At the r2SCAN level, Rb2Sb2STeSe2 (space group P1) (remark: doubtful: the cell and its end members may not have kept one structure) shows an energy of mixing from Rb2Sb2SSe3 and Rb2Sb2STe3 in the P1 structure of 6.340 meV/atom.